Calculated properties

Within r2SCAN, the (100) tetragonal InScLa surface in #129 (9.4 Å thick layer) is found to have a mean distance to the closest neighbouring atom of 3.026 Å, an extent of the slab's atomic coordinates along the surface normal of 7.117 Å and a shortest interatomic distance of 2.873 Å. Within PBEsol, the (11-20) rhombohedral Cu2AgNi surface in #160 (3.9 Å thick layer) is found to have a mean distance to the closest neighbouring atom of 2.428 Å, an extent of the slab's atomic coordinates along the surface normal of 3.005 Å and a shortest interatomic distance of 2.195 Å. the (100) orthorhombic Sn4In2NiSc2 surface in #65 (6.3 Å thick layer) was studied in r2SCAN, where its mean distance to the closest neighbouring atom equals 2.784 Å, its extent of the slab's atomic coordinates along the surface normal equals 4.427 Å and its shortest interatomic distance equals 2.624 Å. Within r2SCAN, the (100) orthorhombic Al5Cu2Ni3 surface in #65 (6.1 Å thick layer) is found to have a mean distance to the closest neighbouring atom of 2.459 Å, an extent of the slab's atomic coordinates along the surface normal of 4.340 Å and a shortest interatomic distance of 2.398 Å. Within r2SCAN, the (010) orthorhombic RuSr2KO5 surface in #71 (9.1 Å thick layer) (remark: not the ground state) is found to have a mean distance to the closest neighbouring atom of 2.130 Å, an extent of the slab's atomic coordinates along the surface normal of 8.557 Å and a shortest interatomic distance of 1.877 Å. Within r2SCAN, the (010) orthorhombic Au5Hf surface in #65 (12.0 Å thick layer) is found to have a mean distance to the closest neighbouring atom of 2.829 Å, an extent of the slab's atomic coordinates along the surface normal of 10.11 Å and a shortest interatomic distance of 2.805 Å. Within r2SCAN, the (001) monoclinic Ni3Pt4Co2 surface in #12 (12.8 Å thick layer) is found to have a mean distance to the closest neighbouring atom of 2.512 Å, an extent of the slab's atomic coordinates along the surface normal of 10.54 Å and a shortest interatomic distance of 2.408 Å. the (11-20) rhombohedral Zn2CdS2Se surface in #160 (7.9 Å thick layer) was studied in HSE06, where its mean distance to the closest neighbouring atom equals 2.356 Å, its extent of the slab's atomic coordinates along the surface normal equals 6.931 Å and its shortest interatomic distance equals 2.255 Å. the (11-20) hexagonal CuPtNb surface in #187 (8.6 Å thick layer) was studied in r2SCAN, where its mean distance to the closest neighbouring atom equals 2.580 Å, its extent of the slab's atomic coordinates along the surface normal equals 6.881 Å and its shortest interatomic distance equals 2.478 Å. The (100) surface of K2MgSnTe4 in I-42m (12.8 Å film) was studied in HSE06, where its mean distance to the closest neighbouring atom equals 2.988 Å, its extent of the slab's atomic coordinates along the surface normal equals 11.85 Å and its shortest interatomic distance equals 2.751 Å. Within r2SCAN, the (10-10) trigonal Nb6CN2 surface in #162 (4.6 Å thick layer) is found to have a mean distance to the closest neighbouring atom of 2.059 Å, an extent of the slab's atomic coordinates along the surface normal of 2.955 Å and a shortest interatomic distance of 2.013 Å. Within r2SCAN, the (11-20) trigonal Al2VHf3C2 surface in #156 (6.3 Å thick layer) is found to have a mean distance to the closest neighbouring atom of 2.234 Å, an extent of the slab's atomic coordinates along the surface normal of 4.871 Å and a shortest interatomic distance of 1.905 Å. the (11-20) hexagonal AuYSi surface in #186 (6.4 Å thick layer) was studied in r2SCAN, where its mean distance to the closest neighbouring atom equals 2.637 Å, its extent of the slab's atomic coordinates along the surface normal equals 4.658 Å and its shortest interatomic distance equals 2.484 Å. the (100) tetragonal IrTi2 surface in #139 (7.6 Å thick layer) was studied in r2SCAN, where its mean distance to the closest neighbouring atom equals 2.605 Å, its extent of the slab's atomic coordinates along the surface normal equals 6.059 Å and its shortest interatomic distance equals 2.548 Å. Within r2SCAN, the (110) cubic ZnPdRhY surface in #216 (4.5 Å thick layer) is found to have a mean distance to the closest neighbouring atom of 2.623 Å, an extent of the slab's atomic coordinates along the surface normal of 2.849 Å and a shortest interatomic distance of 2.583 Å. A (100) surface slab of NiTiSi2 (ca. 11 Å thick, in the ordered crystal's own setting, outermost Ti sites occupied by Zr) was studied in PBEsol, where its mean distance to the closest neighbouring atom equals 2.410 Å, its out-of-plane distance between the outermost atoms equals 9.169 Å and its nearest-neighbor distance between a substituted site and the rest of the film equals 2.686 Å.